crystal, space group, system, method, remark, result
gas-phase reaction Ti(N(CH3)2)4 → TiH(N(CH3)2)3 + CH3NCH2, -, -, optB88-vdW//PBE0-D3(BJ), the same calculation in ωB97M-V missed its lab check on main-group barriers; the saddle lies below the separated products, "activation enthalpy ΔH‡ at 298 K, one step 184.6 kJ/mol"
gas-phase DEA reaction e⁻ + PH → P⁻ + H, -, -, B2GP-PLYP-D3(BJ)//ωB97X-D3(BJ), not checked against measurements, thermochemical threshold at 0 K 2.33 eV
silver, "Fm-3m, #225", Cr_Ag at the ISF on the (111) plane, r²SCAN, not checked against measurements, "E_seg at the site nearest the fault plane, negative for binding 0.007 eV; segregation energy at the lowest-energy site near the fault (negative = bound) 0.001 eV"
dissociation of adsorbed CF3 into adsorbed CF2 and F on Ru(0001), -, -, harmonic transition-state theory on optB88-vdW//rev-vdW-DF2, the same calculation in rev-vdW-DF2 missed its lab check on barriers, "log10(k_1/s⁻¹), forward step, T = 200 °C 11.9; log10(k_1/s⁻¹), forward step, T = 300 °C 12.1; log10(k_1/s⁻¹), forward step, T = 400 °C 12.2; log10 of the backward rate constant in site⁻¹ s⁻¹ at 300 °C and unit coverages 6.9"
peroxide defect formed by hole self-trapping (charge state +2) in low-density a-InGaZnO4 (5.53 g/cm³), -, -, HISS, "a learned potential made the glass; not checked against measurements, and a related check on crystals missed", "standard deviation σ of the defect transition level between charge states +2 and 0, over sites at the VB top 0.18 eV; standard deviation σ of the height of the (+2/0) defect transition level above the valence band edge, over sites at the VB top 0.18 eV"
one additional N atom incorporated in an amorphous MoN matrix, -, "in one cell, at the most stable site, with nearby atoms Mo 1.99, Mo 2.12, Mo 2.18, Mo 2.21, Mo 2.26 Å away", r²SCAN, a learned potential made the glass, AIM charge of N -1.39 e; estimated partial volume per N atom 1.5 Å3; maximum host-atom displacement (Mo atom) 0.29 Å
the gas-phase ion-pair formation e⁻ + NEt3 → NEt2⁺ (rearranged) + C2H5⁻ + e⁻, -, parent molecule: triethylamine, r²SCAN-D4//ωB97X-D3(BJ), not checked against measurements, thermochemical threshold at 0 K 8.40 eV
reaction Ir(Me-amd)* + O* → Ir* + CH3NC(CH3)(O)NCH3* on Ir(111), -, "Me-amd: N,N'-dimethylacetamidinate", rev-vdW-DF2, "the saddle is only one stage's, and another may be higher; DFT didn't follow the whole path", Ir-N bond length in the transition state (breaking bond) 2.05 Å; carbon-oxygen distance in the activated complex (bond being formed) 2.04 Å; magnitude of the TS imaginary frequency with the slab atoms held fixed 270 cm^-1; Bader charge on the adsorbate in the transition state (net) -0.70 e; ZPE correction to the forward barrier 0.02 eV
gaseous GeMe3(CH2Ph), -, name: (benzyl)trimethylgermane, ωB97X-D3(BJ), -, Hirshfeld charge q(Ge) 0.40 e; net Hirshfeld charge of each methyl (CH3) ligand -0.10 e; Hirshfeld charge on the benzyl ligand -0.11 e
La dissolved interstitially in a-Si:H with 10% H, -, "charge +1, mean over cells", HSE06 on r²SCAN geometries, "not checked against measurements; a learned potential made the glass; a saddle is unconfirmed; a lower path may be missing; may be too low, as a lower state was found", overall barrier to travel 10 Å from the most stable position 2.71 eV
gas-phase Si2H6 activation by Pt(CH3)2(CO) through oxidative addition to yield Pt(SiH3)2(CH3)2(CO), -, -, PBE0-D3(BJ)//ωB97X-D3(BJ), the same calculation in ωB97M-V missed its lab check on activation energies, activation enthalpy ΔH‡ at 298 K for the singlet pathway from isolated reactants -57.7 kJ/mol
perovskite BaSnO3, -, "(001) film at -1% biaxial strain, space group P4/mmm", r²SCAN+rVV10, not checked against measurements; functionals give different space groups, strain energy E_strain relative to the zero-stress cell 15.3 meV per formula unit; average in-plane normal stress (positive in tension) -3.6 GPa
bare W(110), -, "reaction Hf(OiPr)4 → Hf(OiPr)3* + OiPr* (Hf(OiPr)4 = tetraisopropoxohafnium) at a full inhibitor layer of aniline (bound by aniline → C6H6N* + ½ H2; 2.0 per nm²), less one molecule per cell,, 1.48 nm² cell, gas at 10 Pa", transition-state theory on r²SCAN+rVV10, not checked against measurements; an unconfirmed saddle; with estimated vibrations, "Arrhenius activation energy referenced to the adsorbed state at 250 °C 0.89 eV; log10 of the pre-exponential factor for the reaction from the adsorbed state in s⁻¹ at 250 °C 13.1; decadic logarithm of the rate coefficient in s⁻¹ for reaction out of the adsorbed state at 250 °C 4.5; log k_b (base 10, backward reaction, s⁻¹) at 250 °C 11.4; log10 of the forward rate per site in s⁻¹ at 250 °C, ignoring the reverse reaction 3.9"
an isolated pair of neutral Sc and Re atoms, -, "lowest electronic state found, positive if the Re end is positive", scalar-relativistic r²SCAN, -, dipole moment at a separation of 1.3 Å -0.48 D; dipole moment at a separation of 1.4 Å -1.09 D; dipole moment at a separation of 1.5 Å -1.69 D; dipole moment at a separation of 1.6 Å -4.67 D; dipole moment at a separation of 1.8 Å -4.72 D; dipole moment at a separation of 2 Å -3.80 D
"Si(001)-(2×1):H surface with SB steps of the rebonded type, bare only at the reaction site", -, "reaction Ge2H6(g) → GeH3* + GeH3* (dissociative adsorption) at two neighbouring rebonded atoms at a step's foot (bare Ge and bare Ge), 4.73 nm² cell", transition-state theory on rev-vdW-DF2//r²SCAN+rVV10, r2SCAN+rVV10 missed its lab check on barriers, log10 of the rate coefficient in s⁻¹ for crossing the barrier out of the adsorbed state at 800 °C 9.7; log10 of the rate coefficient in s⁻¹ for crossing the barrier out of the adsorbed state at 1000 °C 10.1
amorphous SiO2 with 4.1 OH per nm², -, "reaction O-[C3H9Si]* + MoOF4 → O-MoOF3* + [C3H9Si]F at a full inhibitor layer of (dimethylamino)trimethylsilane (bound by SiMe3(NMe2) + H* → SiC3H9* + C2H7N; 2.8 per nm²), less one molecule per cell,, 1.45 nm² cell", r²SCAN+rVV10, not checked against measurements; one patch of a glass that a learned potential made; the slab has a lower form, "transition-state energy relative to the separated reactants 0.71 eV; activation barrier relative to the adsorbed state 1.55 eV; ΔE, separated reactants → adsorbed products -0.82 eV; ΔE_rxn (separated reactants → separated products) -0.51 eV"
gaseous Sn(tBu)(NMe2)2, -, name: (tert-butyl)bis(dimethylamido)tin, ωB97M-V without VV10//ωB97X-D3(BJ), not checked against measurements, mean static electronic polarizability volume α′ 26.1 Å3
SiClI(ads) on TaSi2(10-12) with Si termination, -, -, rev-vdW-DF2, "this method missed its lab check; some starts fell apart, so it may be short-lived", "formation energy relative to HCl(g), SiH4(g), HI(g) and H2(g) -2.28 eV"
otherwise Cl-covered Si(001)-2×1, -, "reaction Si2H6(g) → SiH3* + SiH3* (dissociative adsorption) at the two atoms of one dimer (bare Si and bare Si), 2.36 nm² cell", transition-state theory on RPBE//r²SCAN+rVV10, r2SCAN+rVV10 missed its lab check on barriers, "log10(rate/s⁻¹) per free site from the gas at 1 Torr, 400 °C -5.6; log10(rate/s⁻¹) per free site from the gas at 1 Torr, 600 °C -3.9; log10(rate/s⁻¹) per free site from the gas at 1 Torr, 800 °C -2.8; log10(rate/s⁻¹) per free site from the gas at 1 Torr, 1000 °C -2.0"
amorphous ZrSiO4, -, "reaction Si-O + H2O → Si-OH + H-O of one molecule with one Si-O bond, at one 1.67 Å bond picked for a low transition state, with the attacked Si bonded to 4 O, and the leaving O to 1 Si and 2 Zr at angles of 98° and 105° to the bond, at the transition state", r²SCAN+rVV10, a learned potential made the glass, net Bader charge of the silicon atom under attack 3.22 e; atoms-in-molecules (AIM) net charge of the leaving oxygen -1.26 e; AIM charge on the oxygen atom from the reactant molecule -1.44 e; Bader charge on the transferred H atom 0.70 e
Cu4 Ge2 Hf3, "P-62m, #189", r2SCAN structure, LAK + Boltzmann transport with a constant mean free path, not checked against measurements, "three-axis-averaged transverse orbital Δρ/ρ(0) at Bℓ = 100 T nm (ℓ the mean free path) 2.4 %; three-axis-averaged transverse orbital Δρ/ρ(0) at Bℓ = 1000 T nm (ℓ the mean free path) 58 %; orbital Δρ/ρ (B ∥ I, three-axis average, Bℓ = 100 T nm) 0.81 %; orbital Δρ/ρ (B ∥ I, three-axis average, Bℓ = 1000 T nm) 13 %"
wurtzite ZnO with Ca on 8.33% of the cation sites, -, "stress-free, one quasi-random Zn44Ca4O48 cell", GGA-PBEsol, not checked against measurements, ε_⊥(0) relative to c at fixed strain 9.56; ε_33^S (static) 10.71
a free-standing (111) film of 2 cation layers cut from polar orthorhombic (Pca21) ZrO2, -, "polar axis c, bare", HSE06 on r²SCAN+rVV10 geometries, not checked against measurements, bulk energy of the parent phase with respect to monoclinic P21/c bulk 62.7 meV per cation; vacuum level difference between the polar faces (positive minus negative) -0.38 eV
a free-standing (100) film of 8 cation layers cut from non-polar orthorhombic (Pbcn) HfO2, -, "indexed on a 4.9 × 5.7 × 5.2 Å cell, bare", r²SCAN+rVV10, not checked against measurements, "layer-averaged cation Bader charge (cation layer 1 from the surface, mean of top and bottom) 2.54 e; layer-averaged cation Bader charge (cation layer 2 from the surface, mean of top and bottom) 2.66 e; layer-averaged cation Bader charge (cation layer 3 from the surface, mean of top and bottom) 2.67 e; layer-averaged cation Bader charge (cation layer 4 from the surface, mean of top and bottom) 2.67 e"